compound; case; theory; remark; indium-115 quadrupolar coupling C_Q [MHz]
non-crystalline InGaZnO4 formed by cooling at 270 kelvin per picosecond; "In atom (bonded to 4 O and 1 H; to 5 O without the defect; 2.06 Å from the defect) at an O vacancy holding one H (charge +1; as H on metal; the missing O was bonded to 2 In and 2 Zn; nearest metals In at 1.9 Å, In at 2.4 Å, Zn at 2.8 Å, Zn at 2.8 Å and Zn at 3.0 Å)"; HSE06 on r2SCAN geometries; "such values missed their lab check, which had only other elements; a learned potential made the glass"; 235